Computed values

crystal & system & theory & remark & result \\
\hline
Ir(CH$_{2}$CHCH$_{2}$)$_{3}$* → Ir(CH$_{2}$CHCH$_{2}$)$_{2}$* + CH$_{2}$CHCH$_{2}$* on Ir(111) with 3.1 CH$_{2}$CHCH$_{2}$/nm² preadsorbed & 1.61 nm² cell & harmonic transition-state theory on rev-vdW-DF2 & this method missed its lab check on clean surfaces' barriers; may be too fast, as any rise to the separated fragments isn't counted & log10 k$_{f}$(200 °C) in s⁻¹ 8.4; log10 k$_{f}$(300 °C) in s⁻¹ 9.3; log10 k$_{f}$(400 °C) in s⁻¹ 9.9 \\
reaction (CH3)2NNH2* → N(CH3)2* + NH2* on Ru(0001) precovered with 3.1 Me-amd per nm² & 1.59 nm² cell, Me-amd: N,N'-dimethylacetamidinate & harmonic transition-state theory on optB88-vdW//rev-vdW-DF2 & the same calculation in rev-vdW-DF2 missed its lab check on clean surfaces' barriers; the barrier may be too high, as the path starts above the reactants' lowest state; may be too fast, as any rise to the separated fragments isn't counted & log10 k$_{f}$(200 °C) in s⁻¹ 2.5; log10 k$_{f}$(300 °C) in s⁻¹ 4.2; log10 k$_{f}$(400 °C) in s⁻¹ 5.4; log₁₀ of the reaction probability per gas-surface collision at 300 °C, without blocking by the layer -10.1 \\
surface reaction Al(C$_{2}$H$_{5}$)$_{3}$Cl* → Al(C$_{2}$H$_{5}$)$_{3}$* + Cl* over η2-CuAl(001) (Al/Cu termination, b < c < a setting) & - & harmonic transition-state theory on optB88-vdW//rev-vdW-DF2 & the same calculation in rev-vdW-DF2 missed its lab check on barriers; only an estimate, as no saddle converged & log10 k$_{f}$(200 °C) in s⁻¹ 5.1; log10 k$_{f}$(300 °C) in s⁻¹ 6.5; log10 k$_{f}$(400 °C) in s⁻¹ 7.5; log10 k$_{b}$ (s⁻¹ per site, unit coverages) at 300 °C 5.2 \\
step OH* → H* + O* on the Si-terminated Mo$_{3}$Si(110) surface with an O precoverage of 17.7 nm⁻² & 1.35 nm² cell & harmonic transition-state theory on RPBE//rev-vdW-DF2 & the surface itself rearranges; the layer rearranges into a lower form than its reference; the layer has a lower arrangement that the search missed; the barrier may be too high, as the path starts above the reactants' lowest state; counts from the reactant's rearranged layer; the top may be too high, as its layer is in a higher form than the reactant's; may include a further rebuilding of the surface; may be too fast, as any rise to the separated fragments isn't counted & log10 k$_{f}$(200 °C) in s⁻¹ -18.1; log10 k$_{f}$(300 °C) in s⁻¹ -12.8; log10 k$_{f}$(400 °C) in s⁻¹ -9.0 \\